Q: What does PBEsol ΔSCF on r2SCAN+rVV10 geometries give for a surface In atom (bonded to 5 O, and to N of the adsorbate; 1.3 Å below the adsorbate-free surface's top heavy atom; one of 2 alike) beside the adsorbed product of the step OH* + NH3 → NH2* + H2O on surface-hydroxylated bixbyite-structured In₂O₃(111) bearing 3.4 bridge-bonded OH per nm² (surface coverage 0.56 nm⁻²) (remark: its calibration, in a metal, may not carry over; the product may have lower forms)?
A: The In 3d5/2 binding energy (referenced to the vacuum level of the adsorbate-free surface, calibrated to one measured line) is 448.32 eV.